NiSc4N3 [P4mm] was studied in DFT (LDA), where its E_form equals -1.82 eV atom⁻¹.
Within DFT-r2SCAN, LiBiO3 [R3c] is found to have an E_form of -1.33 eV atom⁻¹.